Computed values

Q: What does rev-vdW-DF2//r2SCAN+rVV10 give for the etch step (*Si)3SiCl + Cl2(g) → (*Si)2SiCl2 + *SiCl (Cl2 breaking the Si-Si back bond) on Si(111) covered by 1 ML Cl (one per top Si atom) (1.15 nm² cell) (remark: not checked against measurements; an adsorbed atom ends beneath the surface)?
A: The reaction energy (from the separated reactants to the product, at the best site found) is 0.54 eV.

Q: What does ωB97M-V//ωB97X-D3(BJ) give for Cl⁺ elimination from RuCl(NH2)⁺ in vacuum to yield Ru(NH2) (remark: not checked against measurements)?
A: The dissociation energy at 0 K is 8.50 eV.